compound & system & method & remark & net adsorbate charge (Bader partitioning of the electron density) [e] & adsorption-induced work function change [eV] & maximum harmonic vibrational wavenumber of the adsorbate [cm^-1] \\
\hline
Ru(dmbd)(CO)3 adsorbed on Ru(0001) precovered with 10.1 H per nm² & 1.59 nm² cell, dmbd: 2,3-dimethylbutadiene & rev-vdW-DF2 & the search may have missed a lower arrangement of the layer & -0.82 & -0.39 & 3141 \\